rhombohedral CsF6P in R-3m / r²SCAN / electronic permittivity: 1.94
orthorhombic AlO6Y3 in Cmc2_1 / HSE / electronic permittivity: 3.52 / lowest optical vibration at Γ: 101 cm⁻¹ / highest vibration at Γ, with the longitudinal shift: 804 cm⁻¹